First-principles data

Task: estimate the DFT-r2SCAN result for the (10-14) surface plane of alpha-AlF3 (#167) (outermost layer F, subsurface AlF).
Answer: occupied surface-state energy relative to the VBM 2.09 eV and directionally averaged tensile surface stress -0.3 N/m

Q: What does DFT-r2SCAN give for the (110) surface plane of BiMg2VO6 (#63) (outermost layer MgO, subsurface 2 O)?
A: The occupied surface-state energy relative to the VBM is 0.13 eV and the directionally averaged tensile surface stress is 2.5 N/m.

Task: estimate the DFT-r2SCAN result for the (01-12) surface of MgSn(BO3)2 (R-3) (ending in half a plane of O over half a plane of B2O2, half a plane of O and MgSn).
Answer: occupied surface-state energy relative to the VBM 0.52 eV and directionally averaged tensile surface stress 0.8 N/m

Task: estimate the r2SCAN+U result for the (110) surface plane of NiSeO4 (#63) (outermost layer O, subsurface Se and 2 O).
Answer: occupied surface-state energy relative to the VBM 0.83 eV and directionally averaged tensile surface stress 0.6 N/m

Task: estimate the r2SCAN+U result for the (112) surface of CaZnFe(AsO4)2(O2) (P-1) (ending in half a plane of Ca over O).
Answer: occupied surface-state energy relative to the VBM 0.43 eV, energy of the lowest unoccupied surface state below the CBM 0.25 eV and directionally averaged tensile surface stress 0.2 N/m

Task: estimate the DFT-r2SCAN result for the (110) surface plane of chalcopyrite ZnSiN2 (outermost layer N, subsurface ZnSi).
Answer: occupied surface-state energy relative to the VBM 0.44 eV, energy of the lowest unoccupied surface state below the CBM 0.46 eV and directionally averaged tensile surface stress -0.2 N/m

Task: estimate the r2SCAN+U result for the (20-1) surface plane of Ba8V7O22 (#12) (outermost layer 2 O (out of BaO2), subsurface BaO, VO, Ba (out of BaO2) and O).
Answer: occupied surface-state energy relative to the VBM 0.18 eV and directionally averaged tensile surface stress 0.1 N/m

Task: estimate the r2SCAN+rVV10 result for the (01-12) surface plane of Ba3YScS6 (#167) (outermost layer half a plane of BaY, subsurface S).
Answer: occupied surface-state energy relative to the VBM 0.11 eV, energy of the lowest unoccupied surface state below the CBM 0.39 eV and directionally averaged tensile surface stress 0.0 N/m

Task: estimate the DFT-r2SCAN result for the (0001) surface of Ca2Ti7O16 (R-3) (ending in 3 O over 3 Ti).
Answer: occupied surface-state energy relative to the VBM 1.07 eV and directionally averaged tensile surface stress 2.5 N/m

Q: What does DFT-r2SCAN give for the (10-17) surface plane of ilmenite ZnSnO3 (outermost layer O, subsurface ZnO and SnO)?
A: The occupied surface-state energy relative to the VBM is 0.50 eV and the directionally averaged tensile surface stress is 1.0 N/m.

Task: estimate the DFT-r2SCAN result for the (001) surface plane of Na3GaS3 (#14) (outermost layer S, subsurface Na).
Answer: occupied surface-state energy relative to the VBM 0.15 eV and directionally averaged tensile surface stress 0.1 N/m

Q: What does DFT-r2SCAN give for the (100) surface plane of tetragonal LaOF (outermost layer half a plane of LaOF, subsurface LaOF)?
A: The occupied surface-state energy relative to the VBM is 0.13 eV, the energy of the lowest unoccupied surface state below the CBM is 0.48 eV and the directionally averaged tensile surface stress is 1.0 N/m.

Q: What does DFT-r2SCAN give for the (110) surface plane of CdAl4O7 (#15) (outermost layer O, subsurface Al)?
A: The occupied surface-state energy relative to the VBM is 0.55 eV, the energy of the lowest unoccupied surface state below the CBM is 0.21 eV and the directionally averaged tensile surface stress is 0.2 N/m.

Q: What does DFT-r2SCAN give for the (100) surface plane of calcium ferrite-type CaAl2O4 (outermost layer Ca, subsurface O)?
A: The occupied surface-state energy relative to the VBM is 0.43 eV, the energy of the lowest unoccupied surface state below the CBM is 1.99 eV and the directionally averaged tensile surface stress is 0.3 N/m.

Q: What does DFT-r2SCAN give for the (10-10) surface plane of SrAs2O6 (#193) (outermost layer half a plane of SrO2, subsurface As)?
A: The occupied surface-state energy relative to the VBM is 0.69 eV and the directionally averaged tensile surface stress is -0.4 N/m.

Q: What does r2SCAN+U give for the (100) surface of FeIn3Ti2O10 (P21) (ending in O over O and 2 O)?
A: The occupied surface-state energy relative to the VBM is 0.26 eV, the energy of the lowest unoccupied surface state below the CBM is 0.10 eV and the directionally averaged tensile surface stress is 2.6 N/m.